Simulation summary

DFT (PBEsol) gives a two-dimensional (2D) nanosheet of ordered Sn0.5Ge0.5Se2 a lattice constant a of 3.688 Å, a lattice constant b of 6.394 Å, a mean distance to the nearest neighbour of 2.590 Å, a height between the outermost atoms of 3.121 Å and a mean distance from Se to its 3 nearest neighbours of 2.631 Å. DFT (r2SCAN) predicts that an O dopant on a N site (site 2 of 2) in ordered In0.5Al0.5N (Pna2_1, #33) (doped with 6.25% oxygen) has a lattice constant a of 5.713 Å, a lattice constant b of 6.673 Å, a lattice constant c of 5.387 Å, a mean distance from the doped site to its 2 nearest neighbours of 1.887 Å and a change in volume per atom of 0.842 %.